First-principles data

Within DFT (PBEsol), PdCuSn₂ intermetallic [P3̄m1] is found to have a direction-averaged ρλ of 10.21 10⁻¹⁶ Ω m², an in-plane ρλ product of 9.254 10⁻¹⁶ Ω m², a product of resistivity and electron mean free path along the c direction of 12.85 10⁻¹⁶ Ω m², a polycrystalline Poisson's ratio ν (Hill average) of 0.352, a polycrystalline longitudinal sound velocity of 4.147 km s⁻¹ and an isotropic aggregate V_S of 1.984 km s⁻¹.
Within r2SCAN meta-GGA, the zirconium vanadium carbide ZrVC₂ [P4/mmm] is found to have a direction-averaged ρλ of 10.44 10⁻¹⁶ Ω m², an in-plane ρλ product of 13.04 10⁻¹⁶ Ω m², a product of resistivity and electron mean free path along the c direction of 7.455 10⁻¹⁶ Ω m², a polycrystalline Poisson's ratio ν (Hill average) of 0.211, a polycrystalline longitudinal sound velocity of 8.900 km s⁻¹ and an isotropic aggregate V_S of 5.388 km s⁻¹.
Within r2SCAN meta-GGA, the hafnium molybdenum nitride HfMoN₂ [P6̄m2] is found to have a direction-averaged ρλ of 11.96 10⁻¹⁶ Ω m², an in-plane ρλ product of 10.58 10⁻¹⁶ Ω m², a product of resistivity and electron mean free path along the c direction of 16.22 10⁻¹⁶ Ω m², a polycrystalline Poisson's ratio ν (Hill average) of 0.302, a polycrystalline longitudinal sound velocity of 6.477 km s⁻¹ and an isotropic aggregate V_S of 3.452 km s⁻¹.
Within DFT (PBEsol), rhombohedral Sb [R3̄m] (under biaxial strain of -2.25% in the (101̄0) plane, other dimensions fixed) is found to have a direction-averaged ρλ of 50.46 10⁻¹⁶ Ω m², an E(ε) − E(0) of 10.50 meV atom⁻¹ and an average in-plane stress (tensile positive) of -2.678 GPa.